Simulation summary

| Formula | Symmetry | Theory | Remark | Volume [Å³/atom] |
|---|---|---|---|---|
| Ir5Rh4Co | P4/mmm | PBEsol | - | 13.5 |
| Co8P8Te5Se3 | P1 | r2SCAN | - | 16.1 |
| Ge3Sn4Si | I-42m | PBEsol | - | 28.1 |
| BeCuAgCl4 | I-4 | r2SCAN | - | 22.7 |
| KAgReBr5Cl | P1 | r2SCAN | - | 32.3 |
| TiAg4 | Immm | r2SCAN+D3(BJ) | - | 16.6 |
| Nb6Mo5Mn | Immm | r2SCAN | - | 16.3 |
| Pd4Cu3InSn | Cm | HSE06 | - | 15.1 |
| Tl8Al | C2/m | PET-MAD-S 1.6 (machine-learned potential) | doubtful: it relaxed to a cell whose proportions differ from the given one's by over 8% | 29.4 |
| Li2SiSe3 | Cmc21 | PBEsol | - | 22.7 |
| Cu3SnO4 | I4mm | rev-vdW-DF2 | - | 13.8 |
| Hf2Zr2Nb3N7 | C2/m | PBEsol | - | 11.1 |
| SrSbO3 | R3 | PBEsol | - | 15.3 |
| Sr3Zn6Ga3Pb2Ge | Fmm2 | r2SCAN | - | 22.1 |
| BaMg2Zn2Ge2 | R-3m | PET-OMat-S (machine-learned potential) | - | 22.4 |
| VTa2Si2 | P4/mbm | r2SCAN | - | 14.8 |